Calculated properties

| compound | symmetry | system | functional | remark | result | experiment |
|---|---|---|---|---|---|---|
| AsSbSTe$_2$ | R3m, rhombohedral | P = 2 GPa | PBE+D3(BJ) | without LO-TO splitting | top optical phonon 216 cm-1 | - |
| zinc oxide | - | - | HSEsol | - | computed band gap 2.30 eV | band gap 3.37 eV (wurtzite) |
| Ta$_2$ScYO$_8$ | P2, monoclinic | under biaxial strain of +1.5% in the (010) plane | DFT-PBEsol | - | energy relative to the unstrained cell 5.250 meV/atom; mean in-plane stress, positive in tension 4.782 GPa | - |
| Mg10Al3Sn | Cm | - | DFT-PBE | - | density 2.385 g/cm³; mean distance to the nearest neighbour 2.892 Å; lattice constant a 15.75 Å; lattice constant b 6.070 Å; lattice constant c 7.234 Å; β of the conventional cell 117.0 ° | - |